First-principles data

[r²SCAN+rVV10] B3N2As (space group P3m1, trigonal), B_As⁰ (site 2 of 2), 48-atom cell: density of states within about 0.4 eV of the Fermi level = 0.046 states/eV per atom
[r2SCAN] La4Zn3Ga (space group R-3m): calculated band gap = 0.00 eV
[BEEF-vdW] LiSrBi (space group Pnma, orthorhombic), Ca_Sr, 1 in 8: substitution energy = 0.17 eV
[r2SCAN] YSc4 (space group C2/m, monoclinic), Y_Sc⁰, 30-atom cell, Y-rich: formation energy = 0.17 eV
[r2SCAN] lanthanum diselenide (LaSe2) (space group P2_1/c, monoclinic), S_Se (next to 1 Se), 1 in 16: substitution energy = -0.08 eV
[HSEsol+SOC] LuPtAl (space group Pnma), (001) surface, 11.5 Å film: calculated band gap = 0.00 eV
[HSE06] T-yttrium tantalate: calculated band gap = 6.05 eV; vs measured: YTaO4 (phase not stated): optical gap = 5.1 eV (absorbance spectrum)
[HISS+SOC] Na2PtS2(010) surface (space group Immm, orthorhombic), 16.5 Å film: calculated band gap = 1.45 eV